compound	space group	system	functional	computed bandgap [eV]
tetragonal Ag2Fe2Rh8AlGa3	I4/mmm	-	r2SCAN	0.00
orthorhombic YCo2In	Pmma	(0 0 1) face, film thickness 14.1 Å	HISS	0.00